First-principles data

Compound  Space group  Case  Method  Remark  Result
PrNi<sub>2</sub>P<sub>2</sub>  I4/mmm  (001)-oriented surface, outermost layer half a layer of Pr, subsurface P  r2SCAN  -  outer atoms move out from slab middle (Pr) -0.22 Å
LaNiSb  P6<sub>3</sub>/mmc  (0001)-oriented surface, outermost layer half a layer of La, subsurface NiSb  r2SCAN  -  outer atoms move out from slab middle (La) -0.43 Å
ordered Cd<sub>0.5</sub>Zn<sub>0.5</sub>Te  P3m1  point defect In<sub>Cd</sub>  DD-RSH-CAM  -  transition level above valence band (+1/-1) 1.95 eV; transition level below conduction band (+1/-1) 0.18 eV
monoclinic HfO<sub>2</sub>  P2<sub>1</sub>/c  Ti<sub>Hf</sub>-Li<sub>i</sub> complex  HSE06  -  transition level above valence band (+2/+1) 0.25 eV; transition level below conduction band (+2/+1) 5.44 eV; transition level above valence band (+1/0) 3.36 eV; transition level below conduction band (+1/0) 2.33 eV; transition level above valence band (0/-1) 4.89 eV; transition level below conduction band (0/-1) 0.80 eV
2H-CuAlO<sub>2</sub>  P6<sub>3</sub>/mmc  -  r2SCAN with HSE06 band edges  -  p type limit above valence band -1.48 eV; n type limit below conduction band 1.32 eV
(Ta<sub>0.625</sub>V<sub>0.375</sub>)<sub>2</sub>O<sub>5</sub>  C2/c  random solid solution  r2SCAN  -  volume 11 Å³ per atom
Sc<sub>0.892</sub>Y<sub>0.108</sub>N  Fm-3m  random solid solution  HSE06  -  computed band gap with spin-orbit coupling 0.94 eV; least direct gap at the points calculated 1.91 eV; computed gap bowing -0.14 eV
SrZr4(PO4)6  R-3  Sr vacancy  r2SCAN with HSE06 band edges  further charges may be stable  transition level above valence band (-1/-2) 1.86 eV; transition level below conduction band (-1/-2) 4.55 eV
KCu<sub>3</sub>Te<sub>2</sub>  C2/m  point defect V<sub>Cu</sub>, 4i site at (0.09, 0, 0.41), under the growth conditions most favorable for the defect  r2SCAN with HSE06 band edges  -  formation energy with Fermi level at valence band top (charge 0) 0.16 eV; formation energy with Fermi level at valence band top (charge -1) 0.19 eV
La<sub>5</sub>Ru<sub>2</sub>Sn  I4/mcm  (001)-oriented surface, outermost layer 2 La, subsurface LaRu<sub>2</sub>  r2SCAN  -  work function 2.5 eV
Pt5P2  C2/c  (100) surface, ending in P over Pt  r2SCAN  -  surface energy 1.1 J/m²
CaCuCrS<sub>3</sub>  P2<sub>1</sub>/m  (100)-oriented surface, outermost layer Cu, subsurface S  r2SCAN  -  moment within spheres of topmost atoms (Cr) 2.77 μB
NiV<sub>2</sub>Te<sub>2</sub>O<sub>10</sub>  P-1  (001)-oriented surface, outermost layer O, subsurface O and V, from the bulk band edges  r2SCAN+U  -  electron affinity 4.4 eV
TmOI  P4/nmm  -  r2SCAN+rVV10  4f levels left out  exfoliation energy 17.0 meV/Å²; exfoliation energy 42 meV/atom; layer ionisation energy 6.45 eV; layer electron affinity 2.63 eV
SrLaCrO4  I4mm  (110) surface, ending in half a plane of O over SrLaCrO2  r2SCAN+U  -  filled surface states above valence top 0.18 eV; empty surface states below conduction bottom 0.24 eV; tensile surface stress averaged over directions 0.6 N/m
4H-SiC  P63mc  Cl on C's site next to Ga on Si's site  r2SCAN  -  binding energy (positive if they attract) (Cl_C(+3) + Ga_Si(-1) → Cl_C–Ga_Si(+2)) 2.07 eV; binding energy (positive if they attract) (Cl_C(+2) + Ga_Si(-1) → Cl_C–Ga_Si(+1)) 1.68 eV; binding energy (positive if they attract) (Cl_C(+1) + Ga_Si(-1) → Cl_C–Ga_Si(0)) 1.36 eV; binding energy (positive if they attract) (Cl_C(0) + Ga_Si(-1) → Cl_C–Ga_Si(-1)) 0.89 eV; binding energy (positive if they attract) (Cl_C(-1) + Ga_Si(-1) → Cl_C–Ga_Si(-2)) 0.59 eV
SrPdCuAl  R3m  (10-11)-oriented surface, outermost layer half a layer of Al, subsurface Pd  r2SCAN  -  work function 3.9 eV
KNaNdTaO5  P4/nmm  K vacancy, in the growth that favours it most  r2SCAN with HSE06 band edges  further charges may be stable  formation energy with Fermi level in mid gap 0.12 eV
Sc<sub>3</sub>AsS<sub>2</sub>  P-3m1  migration of the sulfur interstitial, path: the easiest  r2SCAN on a learned potential's paths  -  migration barrier 0.68 eV
Ag0.233Cu0.767AlO2  R-3m  random alloy  HSE06  -  computed band gap 3.2 eV
HfZr3O8  I-42m  interstitial Zr, in the growth that favours it most  r2SCAN with HSE06 band edges  further charges may be stable  formation energy with Fermi level at valence band top (charge +4) -11.82 eV; formation energy with Fermi level at valence band top (charge +3) -8.16 eV; formation energy with Fermi level at valence band top (charge +2) -4.57 eV; formation energy with Fermi level at valence band top (charge +1) -0.50 eV; formation energy with Fermi level at valence band top (charge 0) 3.74 eV
Y<sub>3</sub>WO<sub>7</sub>  C222<sub>1</sub>  (001)-oriented surface, outermost layer 2 O, subsurface YW, from the bulk band edges  r2SCAN+U  -  ionization potential 4.6 eV
Co<sub>3</sub>S<sub>4</sub>  Fd-3m  (100)-oriented surface, outermost layer half a layer of Co, subsurface 2 S  r2SCAN  -  tensile surface stress averaged over directions -0.4 N/m
ilmenite-type MgSiO<sub>3</sub>  -  (0001)-oriented surface, outermost layer Mg, subsurface 3 O, from the bulk band edges  HSE06  -  ionization potential 6.0 eV
NaAlSiO4  Pca21  O vacancy, site 4a at 0.24 0.35 0.4  r2SCAN with HSE06 band edges  further charges may be stable  zero phonon line (electron capture at charge +2) 3.55 eV; relaxation energy (electron capture at charge +2) 2.82 eV; mean phonon energy (electron capture at charge +2) 13 meV; lower bound on the Huang Rhys factor (electron capture at charge +2) 213.5; classical barrier to nonradiative capture (electron capture at charge +2) 0.05 eV
ErCuSn  P63/mmc  (11-21) surface, ending in CuSn over Er  r2SCAN  -  work function 4.3 eV
β-InSe  P6<sub>3</sub>/mmc  point defect N<sub>Se</sub>  r2SCAN+rVV10 with HSE06 band edges  -  zero phonon line (electron capture at charge 0) 0.80 eV; relaxation energy (electron capture at charge 0) 0.23 eV; mean phonon energy (electron capture at charge 0) 20 meV; lower bound on the Huang Rhys factor (electron capture at charge 0) 11.6; classical barrier to nonradiative capture (electron capture at charge 0) 0.35 eV; emission peak if radiative (electron capture at charge 0) 0.57 eV
Sc<sub>3</sub>GaO<sub>6</sub>  R-3  point defect V<sub>Ga</sub>, Wyckoff site 3b, x = 0, y = 0, z = 0.5, growth conditions minimizing the defect formation energy  r2SCAN with HSE06 band edges  -  formation energy with Fermi level at valence band top (charge +2) 4.23 eV; formation energy with Fermi level at valence band top (charge +1) 5.05 eV; formation energy with Fermi level at valence band top (charge 0) 6.49 eV; formation energy with Fermi level at valence band top (charge -2) 9.40 eV; formation energy with Fermi level at valence band top (charge -3) 11.28 eV
Mg3BiN  Pm-3m  interstitial N  HSE06  -  transition level above valence band (0/-1) 0.40 eV; transition level below conduction band (0/-1) 0.86 eV
AgFe(SO4)2  C2/m  (101) surface, ending in O over O and 2 O, from the bulk band edges  HSE06  -  ionization potential 8.4 eV
Li2ZnSnSe4  Pc  Zn on Sn's site, in the growth that favours it most  r2SCAN with HSE06 band edges  further charges may be stable  formation energy with Fermi level in mid gap 1.30 eV
Hf3ZrO8  P-1  Hf vacancy, site 2i at 0.22 0.21 0.48  r2SCAN with HSE06 band edges  further charges may be stable  unpaired electrons (charge +1) 1; unpaired electrons (charge 0) 0.00; unpaired electrons (charge -3) 1; unpaired electrons (charge -4) 0.00